Simulation summary

compound	symmetry	case	theory	result
thallium gallium neptunium oxide Tl2GaNp3O12	P-1, #2	237Np Mössbauer parameters	r²SCAN	⟨δ⟩ relative to NpAl2 -66 mm/s
silver tantalum telluride AgTaTe4	P-1, #2	-	HSE06	calculated Eg 0.00 eV
Ti5Co4Zn	P4/mmm	-	r²SCAN	DOS at EF 0.61 per eV per atom
intermetallic Li3Ir2Ga3	R3m, #160	-	r²SCAN	Fermi-level DOS projected onto Ir 5d orbitals (per eV per Ir atom) 0.48; Fermi-level DOS projected onto Ga 4s orbitals (per eV per Ga atom) 0.038; Fermi-level DOS projected onto Ga 4p orbitals (per eV per Ga atom) 0.35
cadmium manganese indium selenide CdMnIn4Se8	P-4, #81	-	r2SCAN+rVV10 shifted to the HSE06 gap	refractive index in the long-wavelength limit 2.57; high-frequency relative permittivity 6.59; n at 589 nm 2.92; static electronic birefringence 0.023; birefringence at 589 nm 0.053; direct optical absorption onset E_onset at 1 μm⁻¹ 2.02 eV
intermetallic YAu2In2	Pmmn, #59	-	r²SCAN	calculated fundamental gap including spin–orbit effects 0.00 eV
Ag3NbS2Te2	Cmm2, #35	-	r2SCAN+rVV10	compression modulus 26 GPa
strontium scandium indium sulfide Sr2ScInS5	Cmc21, #36	-	r²SCAN	absolute value of the nuclear quadrupole coupling constant of indium 252 MHz; max. NQR freq. (In) 40.0 MHz
Ra2ThS6	P42/nmc	-	r2SCAN+rVV10	principal EFG component Vzz at the Ra site 13.2 ×10²¹ V/m²; electric field gradient asymmetry η at the radium nucleus 0.60; principal EFG component Vzz at the Th site 4.94 ×10²¹ V/m²; electric field gradient asymmetry η at the thorium nucleus 0.00; absolute value of the nuclear quadrupole coupling constant of thorium 371 MHz; max. NQR freq. (Th) 111 MHz
CCuNa2O7P	P21/m, #11	-	HSE06	calculated Eg 2.30 eV
BaSrMgAs2	Cmc21	-	r2SCAN+rVV10	VB1–VB2 splitting 0.05 eV
zinc nickel iron fluoride ZnNiFeF6	P42nm, #102	-	r2SCAN+U	Curie point Tc 15 K; mean-field critical temperature 32 K; Curie–Weiss temperature -28 K; bandwidth of spin-wave excitations 8.0 meV; spin-wave stiffness coefficient 19 meV Å²; exchange stiffness coefficient 0.14 pJ/m
manganese phosphide Mn3P2	Pnma, #62	-	r²SCAN	Fermi-level DOS projected onto Mn 3d orbitals (per eV per Mn atom) 0.43; Fermi-level DOS projected onto P 3p orbitals (per eV per P atom) 0.14
intermetallic La2PtCu	Pmc21, #26	-	r²SCAN	Cu 3d orbital occupancy per atom 9.7; band center ε_3d − EF of occupied Cu states -3.15 eV
silver cobalt selenide AgCo2Se4	Fd-3m, #227	-	r²SCAN	E_f -0.29 eV atom⁻¹
gallium bismuth antimonide Ga2BiSb	P-4m2, #115	-	r2SCAN+rVV10	B/G 1.68; longitudinal sound velocity 3.71 km s⁻¹; speed of sound (transverse waves) 2.13 km s⁻¹; Debye sound velocity vD 2.37 km s⁻¹; ΘD 227 K; κph,min 0.46 W/m-K
ScCoRuSn	F-43m	-	HSE06	calculated Eg 0.00 eV
intermetallic Co2Rh3Pt4	C2/m, #12	-	r²SCAN	plasma frequency ωp 4.64 eV; r.m.s. Fermi speed 3.68 ×10⁵ m/s; ρ0 × λ 9.98 ×10⁻¹⁶ Ω m²; lowest free-carrier plasma energy 4.20 eV; highest plasma frequency ωp in any direction 5.11 eV; ρλ product along the best axis 8.71 ×10⁻¹⁶ Ω m²
TiCrRh6	P4/mmm	-	r²SCAN	avg. spin mag. moment per Cr (own + induced) 1.9 μB
MnFe6Ge6	P6/mmm	-	r²SCAN	absorption cross section per unit volume of a small sphere in water from 400 to 700 nm 15 μm²/μm³; absorption cross section per unit volume of a small sphere in water from 700 to 1350 nm 4.8 μm²/μm³
TiRhPd	P63/mmc	-	r²SCAN	ε2^inter(3 eV) 26; ε2^inter(5 eV) 8.2
cesium thallium plutonium oxide CsTlPuO4	Imma, #74	-	HSE06	calculated Eg 2.38 eV
intermetallic V5Fe6Al	Immm, #71	-	r²SCAN	avg. Bader charge (V) 0.84 e; avg. Bader charge (Fe) -0.91 e; avg. Bader charge (Al) 1.28 e
intermetallic Ti8PdCu3	P4/mmm, #123	-	r²SCAN	DOS at EF 0.42 per eV per atom